First-principles data

HSE06 gives orthorhombic SnSe (tin selenide) (space group #63) a theoretical band gap energy E<sub>g</sub> of the free-standing monolayer of 1.43 eV.